First-principles data

Within r2SCAN meta-GGA, Y3Ir (Pnma) is found to have a partial charge on iridium from Bader analysis of -3.25 e.